First-principles data

Task: estimate the RPBE on rescaled r2SCAN geometries result for an isolated [110] wire in vacuum, 0.47 nm in diameter, of nickel disilicide (space group Fm-3m, cubic) (5 atoms per unit cell, composition Ni2Si3, T = 300 K, transport along the wire axis) (remark: not checked against measurements; its moments gain little, and may vanish with more k-points).
Answer: ballistic conductance for a Fermi level shift of -0.2 eV 3.17 G₀, ballistic conductance for a Fermi level shift of -0.1 eV 3.33 G₀, ballistic conductance for a Fermi level shift of +0.1 eV 1.90 G₀ and ballistic conductance for a Fermi level shift of +0.2 eV 1.06 G₀